First-principles data

Crystal  Space group  Case  Method  Remark  Result
cubic Sn2NiLa6  Fm-3m  Zn-on-Ni substitution, on 1 of 4 sublattice sites  GGA-PBEsol  -  near-Fermi-level density of states (DOS, window half-width ≈ 0.4 eV) 1.013 states/eV per atom
orthorhombic In4Ni2MgCa  Amm2  Cd-on-Ca substitution, on 1 of 4 sublattice sites  r²SCAN  -  near-Fermi-level density of states (DOS, window half-width ≈ 0.4 eV) 0.413 states/eV per atom
MgLa2Si2  P4/mbm  Ba substituting for La, 1 in 12  GGA-PBEsol  -  near-Fermi-level density of states (DOS, window half-width ≈ 0.4 eV) 0.501 states/eV per atom
orthorhombic MoW6Nb  Cmmm  Ta-on-Nb substitution, on 1 of 4 sublattice sites  HSE  -  near-Fermi-level density of states (DOS, window half-width ≈ 0.4 eV) 0.315 states/eV per atom
Sr5Al5Sn  P-6m2  Pb substituting for Al (3-fold site), 1 in 20  GGA-PBEsol  -  near-Fermi-level density of states (DOS, window half-width ≈ 0.4 eV) 0.386 states/eV per atom
CaNbSi2O7  C2  neutral O vacancy (site 2 of 4), 33-atom cell  r²SCAN  -  near-Fermi-level density of states (DOS, window half-width ≈ 0.4 eV) 0.372 states/eV per atom
Sr2PdZn3Ga4  C222  In substituting for Zn (5-fold site), 1 in 9  GGA-PBEsol  -  near-Fermi-level density of states (DOS, window half-width ≈ 0.4 eV) 0.427 states/eV per atom
tetragonal RuMoV2  P4/mmm  -  HSE  -  near-Fermi-level density of states (DOS, window half-width ≈ 0.4 eV) 0.378 states/eV per atom
rhombohedral Zr5Hf2C7  R-3m  neutral Zr vacancy (site 1 of 3), supercell of 42 atoms  HSEsol  -  near-Fermi-level density of states (DOS, window half-width ≈ 0.4 eV) 0.221 states/eV per atom
monoclinic ZnIrSrO5  C2/c  Cu-on-Zn substitution, on 1 of 4 sublattice sites  GGA-PBEsol  -  near-Fermi-level density of states (DOS, window half-width ≈ 0.4 eV) 0.638 states/eV per atom; spin polarization ratio near the Fermi energy 1.12 %; total magnetization of the cell 3.9 μ_B; largest single-site spin moment (m_max) 0.377 μ_B
tetragonal Cu2Pt3  P4/m  -  GGA-PBEsol  -  near-Fermi-level density of states (DOS, window half-width ≈ 0.4 eV) 0.939 states/eV per atom
monoclinic Ru5Ge  P2/m  -  GGA-PBEsol  -  near-Fermi-level density of states (DOS, window half-width ≈ 0.4 eV) 1.056 states/eV per atom
hexagonal Sc3As2Te  P63/mmc  Se-on-Te substitution, on 1 of 8 sublattice sites  r2SCAN+SOC  -  near-Fermi-level density of states (DOS, window half-width ≈ 0.4 eV) 0.299 states/eV per atom
FeNi2S4  I41/amd  Ge substituting for Ni, 1 in 8  r²SCAN  -  near-Fermi-level density of states (DOS, window half-width ≈ 0.4 eV) 0.536 states/eV per atom
cubic Mo15Ta  Pm-3m  W-on-Mo substitution (site 2 of 4), on 1 of 30 sublattice sites  HSE  -  near-Fermi-level density of states (DOS, window half-width ≈ 0.4 eV) 0.418 states/eV per atom
UAuCu4  F-43m  Zn substituting for Cu, 6.25% Zn  PBEsol+SOC  not the ground state  near-Fermi-level density of states (DOS, window half-width ≈ 0.4 eV) 1.115 states/eV per atom; total magnetization of the cell 4.313 μ_B; largest single-site spin moment (m_max) 1.160 μ_B; magnitude of the largest atomic orbital magnetic moment 2.362 μ_B